Simulation summary

According to DFT-r2SCAN, ScSbO3 (space group P-31c) has a volume of 17 Å³/atom.
At the DFT-PBEsol level, calcium hafnium nitride (CaHf4N6) (space group Cmcm, no. 63) shows a volume of 12 Å³/atom.
At the DFT-r2SCAN level, nickel germanide (Ni2Ge) (space group P2_1/m, no. 11) shows a volume of 12 Å³/atom.
According to DFT-r2SCAN, lanthanum platinum boride (La9Pt26B10) (space group I4mm, no. 107) has a volume of 17 Å³/atom.
At the r2SCAN+rVV10 level, PtGeTe (space group P213) shows a volume of 21 Å³/atom.
At the DFT-PBEsol level, the La-Pt compound LaPt (space group P6_3/mmc, no. 194) shows a volume of 26 Å³/atom.
At the DFT-r2SCAN level, lanthanum magnesium ruthenium silicide (LaMg2Ru3Si3) (space group P4/nmm, no. 129) shows a volume of 19 Å³/atom.
At the DFT-r2SCAN level, tin vanadium oxide (SnV2O7) (space group P2_1, no. 4) shows a volume of 16 Å³/atom.
According to HSEsol, Mg3Se2S (space group Cc, no. 9) has a volume of 25 Å³/atom.
At the DFT-r2SCAN level, CaEu2Ag2 (space group P4/mbm) shows a volume of 30 Å³/atom.
At the DFT-r2SCAN level, iron aluminum silicide (Fe14AlSi) (space group P4/mmm, no. 123) shows a volume of 12 Å³/atom.
According to DFT-HSE06, KBa23Co7O36(NO4) (space group C2, no. 5) has a volume of 17 Å³/atom.
At the DFT-HSE06 level, RbNb3Mo2O14 (space group P-3m1) shows a volume of 18 Å³/atom.
According to DFT-HSE06, In2GaBAs4 (space group I-4, no. 82) has a volume of 22 Å³/atom.
At the DFT-r2SCAN level, tungsten boride (W2B3) (space group Cmcm, no. 63) shows a volume of 9 Å³/atom.
According to DFT-r2SCAN, barium copper phosphide (BaCuP) (space group Pnma, no. 62) has a volume of 30 Å³/atom.
At the DFT-r2SCAN level, sodium calcium silicide (Na2CaSi) (space group F-43m, no. 216) shows a volume of 24 Å³/atom.
According to DFT-r2SCAN, Rb6BaCa4Zr3O14 (space group C2, no. 5) has a volume of 16 Å³/atom.
At the DFT-PBEsol level, the Ta-Rh-In compound TaRh6In5 (space group Cmmm, no. 65) shows a volume of 16 Å³/atom.
According to DFT-r2SCAN, the Ta-Nb-Re compound Ta4NbRe5 (space group I4/mmm, no. 139) has a volume of 16 Å³/atom.
At the DFT-r2SCAN level, Na2Mg2Zr6Al2N3 (space group P-3m1, no. 164) shows a volume of 19 Å³/atom.
According to DFT-r2SCAN, BaPtAu4 (space group P-6m2) has a volume of 22 Å³/atom.
At the HSE06+D3 level, Mg7Ga8SiSe12S8 (space group P3m1, no. 156) shows a volume of 21 Å³/atom.
At the r2SCAN+rVV10 level, sodium tungsten silicide (Na4W11Si18) (space group I4/mmm, no. 139) shows a volume of 16 Å³/atom.